DFT results

hybrid DFT (HSE06) gives an Y–Ta defect pair (YZr–TaZr) in monoclinic zirconia (charge -1, spin 1/2, about C1 symmetry, nucleus: O with 3 Zr at 2.12 to 2.30 Å and 1 Ta at 2.19 Å, 2.19 Å from the atom with the most spin) an isotropic ¹⁷O hyperfine coupling a of 0.54 MHz, an axial ¹⁷O hyperfine coupling b (A∥ = a + 2b) of -3.67 MHz, a quadrupole coupling eQVzz/h of ¹⁷O of -1.14 MHz, a field-gradient asymmetry η of 0.86, a net spin on the atom (in its Voronoi cell) of 0.037 electrons and a net p spin on the atom (in its PAW sphere) of 0.007 electrons.

DD-PBE0 on HSE06 geometries gives a Na–Hf defect pair (Na_{i}–Hf_{Si}) in α-quartz silica (charge 0, spin 1/2, about C1 symmetry, nucleus: O with 1 Si at 1.60 Å and 1 Hf at 1.95 Å, 1.95 Å from the atom with the most spin) (remark: this charge is never the stable one) an isotropic ¹⁷O hyperfine coupling a of -5.89 MHz, an axial ¹⁷O hyperfine coupling b (A∥ = a + 2b) of -2.20 MHz, a quadrupole coupling eQVzz/h of ¹⁷O of -2.75 MHz and a net spin on the atom (in its Voronoi cell) of 0.050 electrons.

hybrid DFT (HSE06) predicts that a Si–Cl defect pair (SiAl–ClO) in sapphire (alumina) (charge +1, spin 1/2, about C1 symmetry, nucleus: O with 1 Si at 1.68 Å and 3 Al at 1.88 to 2.12 Å, 1.68 Å from the atom with the most spin) (remark: this charge is never the stable one) has an isotropic ¹⁷O hyperfine coupling a of -94.2 MHz, an axial ¹⁷O hyperfine coupling b (A∥ = a + 2b) of -8.57 MHz, a quadrupole coupling eQVzz/h of ¹⁷O of -2.81 MHz, a field-gradient asymmetry η of 0.84, a net spin on the atom (in its Voronoi cell) of 0.055 electrons and a net s spin on the atom (in its PAW sphere) of 0.010 electrons.

hybrid DFT (HSE06) gives a Sn–Li defect pair (SnGa–LiZn) in IGZO [P2/m, no. 10] (Ga and Zn ordered in rows, charge +1, spin 1/2, about C1 symmetry, nucleus: O with 2 Ga at 1.97 to 1.98 Å and 1 Li at 2.14 Å, with the most spin) an isotropic ¹⁷O hyperfine coupling a of -52.8 MHz, an axial ¹⁷O hyperfine coupling b (A∥ = a + 2b) of -124 MHz, a quadrupole coupling eQVzz/h of ¹⁷O of -12.5 MHz, a field-gradient asymmetry η of 0.43, a net spin on the atom (in its Voronoi cell) of 0.814 electrons and a net s spin on the atom (in its PAW sphere) of 0.012 electrons.

r2SCAN on HSE06 geometries predicts that Ga-site Pb (PbGa) in monoclinic gallium oxide (charge 0, spin 1/2, on the Ga site with 6 O at a mean 2.00 Å, about Cs symmetry, nucleus: O with 2 Ga at 1.81 Å and 1 Pb at 2.19 Å, 2.19 Å from the atom with the most spin) (remark: this charge is never the stable one; in a test radical the isotropic part was over 25% off the all-electron value) has an isotropic ¹⁷O hyperfine coupling a of -115 MHz and an axial ¹⁷O hyperfine coupling b (A∥ = a + 2b) of -15.5 MHz.

hybrid DFT (HSE06) predicts that an Y–N defect pair (YTi–NO) in anatase titanium dioxide (charge +1, spin 1/2, about Cs symmetry, nucleus: O with 1 N at 1.34 Å and 3 Ti at 2.03 to 2.66 Å, 1.34 Å from the atom with the most spin) has an isotropic ¹⁷O hyperfine coupling a of -33.0 MHz, an axial ¹⁷O hyperfine coupling b (A∥ = a + 2b) of -52.6 MHz, a quadrupole coupling eQVzz/h of ¹⁷O of -10.3 MHz, a field-gradient asymmetry η of 0.02, a net spin on the atom (in its Voronoi cell) of 0.289 electrons and a net s spin on the atom (in its PAW sphere) of 0.006 electrons.

PBEsol on HSE06 geometries gives Sc on Hf's site next to Sc on Hf's site in HfZrO4 [Pc] (polar orthorhombic phase, Hf and Zr in alternate (001) planes, charge -1, spin 1/2, about C1 symmetry, nucleus: O with 1 Hf at 2.02 Å, 1 Zr at 2.12 Å and 1 Sc at 2.16 Å, 2.68 Å from the atom with the most spin) (remark: this charge is never the stable one) an isotropic ¹⁷O hyperfine coupling a of -5.29 MHz, an axial ¹⁷O hyperfine coupling b (A∥ = a + 2b) of -13.5 MHz and a net spin on the atom (in its Voronoi cell) of 0.087 electrons.

hybrid DFT (HSE06) gives Ge-site Pt (PtGe) in rutile germanium dioxide (charge +1, spin 1/2, about D2h symmetry, nucleus: O with 1 Pt at 1.91 Å and 2 Ge at 1.92 Å, 1.91 Å from the atom with the most spin, mean of 2 alike) an isotropic ¹⁷O hyperfine coupling a of -15.6 MHz, an axial ¹⁷O hyperfine coupling b (A∥ = a + 2b) of -26.4 MHz, a net spin on the atom (in its Voronoi cell) of 0.152 electrons, a net s spin on the atom (in its PAW sphere) of 0.003 electrons and a net p spin on the atom (in its PAW sphere) of 0.129 electrons.

r2SCAN on HSE06 geometries gives a Sn–Al defect pair (SnHf–AlHf) in monoclinic hafnium oxide [P2_1/c, no. 14] (charge 0, spin 1/2, about C1 symmetry, nucleus: O with 1 Al at 2.11 Å, 1 Hf at 2.28 Å and 1 Sn at 2.28 Å, with the most spin) (remark: a lower, rearranged state exists; in a test radical the isotropic part was over 25% off the all-electron value) an isotropic ¹⁷O hyperfine coupling a of -94.0 MHz and an axial ¹⁷O hyperfine coupling b (A∥ = a + 2b) of -116 MHz.

hybrid DFT (HSE06) gives a vacancy–Si defect pair (VLa–SiLa) in hexagonal lanthanum oxide [P-3m1, no. 164] (charge -1, spin 1/2, about C1 symmetry, nucleus: O with 1 O at 2.40 Å and 4 La at 2.40 to 2.51 Å, 2.4 Å from the atom with the most spin) (remark: this charge is never the stable one) an isotropic ¹⁷O hyperfine coupling a of -43.7 MHz, an axial ¹⁷O hyperfine coupling b (A∥ = a + 2b) of -39.9 MHz, a quadrupole coupling eQVzz/h of ¹⁷O of -4.08 MHz, a field-gradient asymmetry η of 0.08, a net spin on the atom (in its Voronoi cell) of 0.243 electrons and a net s spin on the atom (in its PAW sphere) of 0.007 electrons.

r2SCAN on HSE06 geometries gives Sn-site Cu (CuSn) in rutile tin dioxide [P4_2/mnm, no. 136] (charge 0, spin 3/2, about C2v symmetry, nucleus: O with 1 Cu at 2.08 Å and 2 Sn at 2.22 Å, 2.08 Å from the atom with the most spin) (remark: the ground state is unsure; in a test radical the isotropic part was over 25% off the all-electron value) an isotropic ¹⁷O hyperfine coupling a of -43.0 MHz and an axial ¹⁷O hyperfine coupling b (A∥ = a + 2b) of -30.8 MHz.

hybrid DFT (HSE06) gives Pd on Zn's site in wurtzite ZnO [P63mc] (charge 0, spin 1, about Cs symmetry, nucleus: O with 3 Zn at 1.97 Å and 1 Pd at 2.14 Å, 2.14 Å from the atom with the most spin, mean of 2 alike) an isotropic ¹⁷O hyperfine coupling a of -35.1 MHz, an axial ¹⁷O hyperfine coupling b (A∥ = a + 2b) of -13.2 MHz, a quadrupole coupling eQVzz/h of ¹⁷O of -2.00 MHz, a field-gradient asymmetry η of 0.03, a net spin on the atom (in its Voronoi cell) of 0.162 electrons and a net s spin on the atom (in its PAW sphere) of 0.009 electrons.

hybrid DFT (HSE06) predicts that Mg-site Cd (CdMg) in magnesium oxide (charge +1, spin 1/2, about D2h symmetry, nucleus: O with 6 Mg at 2.07 to 2.12 Å, 2.94 Å from the atom with the most spin, mean of 4 alike) has an isotropic ¹⁷O hyperfine coupling a of -0.61 MHz, an axial ¹⁷O hyperfine coupling b (A∥ = a + 2b) of -1.47 MHz, a quadrupole coupling eQVzz/h of ¹⁷O of 0.14 MHz, a field-gradient asymmetry η of 0.86, a net spin on the atom (in its Voronoi cell) of 0.008 electrons and a net p spin on the atom (in its PAW sphere) of 0.007 electrons.

r2SCAN on HSE06 geometries gives Hf on Y's site next to Zr on Y's site in cubic Y2O3 [Ia-3] (charge +1, spin 1/2, on the Y site with 6 O at a mean 2.28 Å and the Y site with 6 O at a mean 2.28 Å, about C1 symmetry, nucleus: O with 1 Hf at 2.09 Å, 1 Zr at 2.21 Å and 2 Y at 2.37 to 2.44 Å, 2.21 Å from the atom with the most spin) (remark: in a test radical the isotropic part was over 25% off the all-electron value) an isotropic ¹⁷O hyperfine coupling a of -17.0 MHz and an axial ¹⁷O hyperfine coupling b (A∥ = a + 2b) of -4.30 MHz.

r2SCAN on HSE06 geometries predicts that In-site Mo (MoIn) in bixbyite indium oxide (charge +2, spin 1/2, on the In site with 6 O at a mean 2.19 Å, about C2 symmetry, nucleus: O with 1 Mo at 1.93 Å and 3 In at 2.29 to 2.36 Å, 1.93 Å from the atom with the most spin, mean of 2 alike) (remark: in a test radical the isotropic part was over 25% off the all-electron value) has an isotropic ¹⁷O hyperfine coupling a of -7.81 MHz and an axial ¹⁷O hyperfine coupling b (A∥ = a + 2b) of -7.55 MHz.

r2SCAN on HSE06 geometries predicts that Al on Si's site next to F on O's site in HfSiO4 [I41/amd] (charge +1, spin 1/2, about C1 symmetry, nucleus: O with 1 Si at 1.63 Å and 2 Hf at 2.11 to 2.32 Å, 2.79 Å from the atom with the most spin) (remark: in a test radical the isotropic part was over 25% off the all-electron value) has an isotropic ¹⁷O hyperfine coupling a of -6.39 MHz and an axial ¹⁷O hyperfine coupling b (A∥ = a + 2b) of -7.96 MHz.